Calculated properties

With MACE-MPA-0 (machine-learned potential), we obtain for rhombohedral In2GaAlO6 in R3, #146 (uniaxial strain ∥ [1-100]: +2.4%) an energy relative to the unstrained cell of 4.423 meV/atom and a uniaxial stress, positive in tension of 5.303 GPa.

With SevenNet-l3i5 (machine-learned potential), we obtain for tetragonal Nb2CN in P4/mmm, #123 (+2.25% shear deformation between [110] and [001]) an energy relative to the unstrained cell of 1.315 meV/atom and a shear stress of 1.680 GPa.

Calculations on monoclinic Ge2SnSiO8 in Pm, #6 ((001) plane strained biaxially by -1%) with PET-OMat-S+D3(BJ) (machine-learned potential) yield an energy relative to the unstrained cell of 2.132 meV/atom and a mean in-plane stress, positive in tension of -3.518 GPa.

Calculations on monoclinic YSc2N3 in C2/m, #12 ((100) plane strained biaxially by +0.5%) with PET-OMat-S (machine-learned potential) yield an energy relative to the unstrained cell of 0.764 meV/atom and a mean in-plane stress, positive in tension of 1.970 GPa.

With GGA-PBEsol, we obtain for monoclinic Ge2Si3 in Cm, #8 ((010) plane strained biaxially by -1%) an energy relative to the unstrained cell of 2.566 meV/atom and a mean in-plane stress, positive in tension of -1.924 GPa.

With PET-OMAD-S (machine-learned potential), we obtain for zinc-blende GeC in F-43m, #216 (+3.6% [111] uniaxial strain, lateral dimensions fixed) an energy relative to the unstrained cell of 18.85 meV/atom and a uniaxial stress, positive in tension of 13.62 GPa.

With GGA-PBE, we obtain for orthorhombic MoW2O9 in Cmmm, #65 (+3% [001] uniaxial strain, lateral dimensions fixed) an energy relative to the unstrained cell of 20.27 meV/atom and a uniaxial stress, positive in tension of 13.75 GPa.

Calculations on Na2Bi2S3Se in Imm2 (-1.2% uniaxial strain along [010]) with PET-OMat-S (machine-learned potential) yield an energy relative to the unstrained cell of 1.253 meV/atom and a uniaxial stress, positive in tension of -1.389 GPa.

With GGA-PBE, we obtain for a sheet of CaH4ZnO4 (-1% biaxial strain in its plane) an energy relative to the unstrained cell of 1.228 meV/atom and a mean in-plane stress, positive in tension of -0.711 N/m.

Calculations on hexagonal Ti4CdSnC2 in P-6m2, #187 ((0001) plane strained biaxially by +2.4%) with PET-OMAD-S (machine-learned potential) yield an energy relative to the unstrained cell of 13.56 meV/atom and a mean in-plane stress, positive in tension of 6.115 GPa.

Calculations on a sheet of BiSbTe3 (biaxially strained in plane by +3.2%) with PET-OMAD-S (machine-learned potential) yield an energy relative to the unstrained cell of 11.48 meV/atom and a mean in-plane stress, positive in tension of 1.724 N/m.

With PBE+D3(BJ), we obtain for epsilon-InSe in P-6m2, #187 ((0001) plane strained biaxially by -2%) an energy relative to the unstrained cell of 6.519 meV/atom and a mean in-plane stress, positive in tension of -1.672 GPa.

With PET-OMat-S (machine-learned potential), we obtain for triclinic ReSb4 in P-1, #2 ((100) plane strained biaxially by -1%) an energy relative to the unstrained cell of 2.518 meV/atom and a mean in-plane stress, positive in tension of -1.477 GPa.

Calculations on a sheet of W2MoS4Se2 (+1% biaxial strain in its plane) with PET-MAD-S 1.6+D3(BJ) (machine-learned potential) yield an energy relative to the unstrained cell of 3.199 meV/atom and a mean in-plane stress, positive in tension of 1.692 N/m.

Calculations on monoclinic In2GaAlN4 in Pm, #6 (uniaxial strain ∥ [001]: -2%) with PET-MAD-S 1.6 (machine-learned potential) yield an energy relative to the unstrained cell of 3.432 meV/atom and a uniaxial stress, positive in tension of -4.202 GPa.

With SevenNet-0 (machine-learned potential), we obtain for monoclinic RuCo2NiSi8 in Cm, #8 (+4.5% shear deformation between [001] and [010]) (remark: doubtful: it relaxed to a cell whose proportions differ from the given one's by over 8%) an energy relative to the unstrained cell of 1.833 meV/atom and a shear stress of 1.001 GPa.

Calculations on Ag2CuSn in Pmm2 (-1.6% biaxial strain in the (001) plane) with PET-OMAD-S (machine-learned potential) yield an energy relative to the unstrained cell of 2.946 meV/atom and a mean in-plane stress, positive in tension of -1.733 GPa.

With r²SCAN, we obtain for Rb5CuSe3 in P-62m (+3% biaxial strain in the (11-20) plane) an energy relative to the unstrained cell of 3.630 meV/atom and a mean in-plane stress, positive in tension of 0.468 GPa.

Calculations on monoclinic Ga5P2As2Sb in Cm, #8 ((001) plane strained biaxially by +1%) with GFN1-xTB (tight binding) yield an energy relative to the unstrained cell of 1.546 meV/atom and a mean in-plane stress, positive in tension of 1.016 GPa.

With PET-MAD-S 1.6 (machine-learned potential), we obtain for tetragonal LaAgTa2O7 in I-4m2, #119 (uniaxial strain ∥ [110]: -2%) an energy relative to the unstrained cell of 2.917 meV/atom and a uniaxial stress, positive in tension of -2.983 GPa.

Calculations on trigonal AuAg2In in P3m1, #156 ((11-20) plane strained biaxially by +2.4%) with r²SCAN+D3(BJ) (remark: doubtful: it includes the strain energy of another functional's geometry) yield an energy relative to the unstrained cell of 8.736 meV/atom.

Calculations on rhombohedral Sb2Te3 in R-3m, #166 (+3% biaxial strain parallel to (0001), zero out-of-plane strain) with r²SCAN+rVV10 yield an energy relative to the unstrained cell of 16.60 meV/atom and a mean in-plane stress, positive in tension of 2.536 GPa.

With GGA-PBE, we obtain for zinc-blende InAs ((110) plane strained biaxially by +3%) an energy relative to the unstrained cell of 14.66 meV/atom and a mean in-plane stress, positive in tension of 2.767 GPa.

Calculations on ε-FeSi (+1.6% [111] uniaxial strain, lateral dimensions fixed) with SevenNet-0 (machine-learned potential) yield an energy relative to the unstrained cell of 2.162 meV/atom and a uniaxial stress, positive in tension of 3.907 GPa.

Calculations on trigonal Al2PAs in P3m1, #156 (uniaxial strain ∥ [0001]: -3%) with PET-MAD-S 1.6 (machine-learned potential) yield an energy relative to the unstrained cell of 9.219 meV/atom and a uniaxial stress, positive in tension of -4.576 GPa.

Calculations on cubic AlN in F-43m, #216 (uniaxial strain ∥ [001]: -1%) with CHGNet 0.3.0+D3(BJ) (machine-learned potential) yield an energy relative to the unstrained cell of 0.389 meV/atom and a uniaxial stress, positive in tension of -0.916 GPa.

Calculations on orthorhombic CdHg3STe3 in Pmm2, #25 (+2.25% [100] uniaxial strain, lateral dimensions fixed) with GGA-PBE yield an energy relative to the unstrained cell of 2.886 meV/atom and a uniaxial stress, positive in tension of 1.228 GPa.

With GGA-PBE, we obtain for monoclinic CaMgZn4As4 in P2/m, #10 (+1.5% shear deformation between [100] and [010]) an energy relative to the unstrained cell of 0.277 meV/atom and a shear stress of 0.283 GPa.

Calculations on orthorhombic Cd2ZnS2Se in Imm2, #44 ((010) plane strained biaxially by -0.8%) with GGA-PBEsol yield an energy relative to the unstrained cell of 1.050 meV/atom and a mean in-plane stress, positive in tension of -0.789 GPa.

Calculations on rock-salt NaCl in Fm-3m, #225 (uniaxial strain ∥ [111]: +3%) with PET-OMat-S (machine-learned potential) yield an energy relative to the unstrained cell of 2.093 meV/atom and a uniaxial stress, positive in tension of 0.960 GPa.

With PET-MAD-S 1.6 (machine-learned potential), we obtain for rhombohedral perovskite BiAlO3 (uniaxial strain ∥ [0001]: -1.2%) an energy relative to the unstrained cell of 1.186 meV/atom and a uniaxial stress, positive in tension of -2.872 GPa.

Calculations on ScNbSi2 in Pmn21 (+2.4% biaxial strain in the (010) plane, other dimensions held) with GGA-PBEsol yield an energy relative to the unstrained cell of 19.19 meV/atom and a mean in-plane stress, positive in tension of 7.767 GPa.